Calculated properties

SrGaSi in Pmmm by MACE-MPA-0 (machine-learned potential) => bulk modulus 52 GPa
Al2TiV in I4/mmm by DFT-HSE06 => volume 14.9 Å³/atom
ordered AgAlS1.5Te0.5 in C2 by DFT-r2SCAN => volume 23.3 Å³/atom
PPdSr in I41md by HSE12 => density of states within about 0.2 eV of the Fermi level 0.320 states/eV per atom
CAS2 in P-3 by r2SCAN0 => calculated smallest direct gap 7.980 eV
Ge5Si in I-4m2 by DFT (LDA) => calculated band gap 0.27 eV
TaRh in P4/mmm by PET-OMAD-S (machine-learned potential) => shear modulus (Hill average) 81.04 GPa, Young's modulus (Hill average) 218.0 GPa, elastic constant C11 379.7 GPa, elastic constant C12 117.1 GPa, elastic constant C13 187.0 GPa, elastic constant C33 380.7 GPa
V3Nb3Ir2 in R32 by DFT (LDA) (remark: doubtful: it includes the strain energy of another functional's geometry) => energy of formation -0.41 eV/atom
Mg2SnSiN4 in I-4 by DFT-r2SCAN => mean electron mass 0.27 m_e
InMgNiSc2 in Cmcm by DFT-r2SCAN => density 4.845 g/cm³, mean distance to the nearest neighbour 2.805 Å, lattice constant a 4.518 Å, lattice constant b 19.41 Å, lattice constant c 4.499 Å, mean distance from Mg to its 12 nearest neighbours 3.164 Å
AgAuPd2 in P2/m by HISS => calculated band gap 0.00 eV
In3Pd2Pt in P-3m1 by DFT (LDA) => energy of formation -0.50 eV/atom
BeMg3SeTe3 in Cm by DFT-r2SCAN => energy of formation -0.95 eV/atom
CuAu-ordered CuAlSe2 in P-4m2, -1.6% uniaxial strain along [110] by HSE06+D3 (remark: doubtful: the cell may not be fully relaxed) => lattice constant a 3.876 Å, lattice constant c 5.759 Å, density 4.771 g/cm³, mean distance to the nearest neighbour 2.457 Å, shortest distance from Cu to its first shell of neighbours 2.457 Å, longest distance from Cu to its first shell of neighbours 2.777 Å; vs expt.: unstrained CuAlSe2 (chalcopyrite, I-42d): density 4.7 g/cm³
MgTiIrGa in F-43m, +2% uniaxial strain along [111] by mTASK => calculated band gap 1.40 eV
NbH in Cccm by r2SCAN+rVV10 => calculated band gap 0.00 eV